According to rev-vdW-DF2, adsorbed SiFCH3 on Co/Si-terminated CoSi(100) has a minimum bond length from adsorbed-species silicon to surface cobalt of 2.11 Å, a nearest-neighbor distance from adsorbate Si to surface Si of 2.83 Å, a carbon–hydrogen bond length in the adsorbate of 1.10 Å, a carbon–silicon bond length in the adsorbate of 1.87 Å and a silicon–fluorine bond length in the adsorbate of 1.62 Å. At the rev-vdW-DF2 level, SiH2(ads) on Co(0001) shows a minimum bond length from adsorbed-species silicon to surface cobalt of 2.21 Å, a minimum bond length from adsorbed-species hydrogen to surface cobalt of 1.57 Å and a longest Si-H bond length in the adsorbate of 1.80 Å. According to rev-vdW-DF2, SiClF2 adsorbed on the Si-terminated CoSi2(111) surface has a minimum bond length from adsorbed-species silicon to surface cobalt of 2.29 Å, a nearest-neighbor distance from adsorbate Si to surface Si of 2.90 Å, a fluorine–silicon bond length in the adsorbate of 1.62 Å and a silicon–chlorine bond length in the adsorbate of 2.09 Å.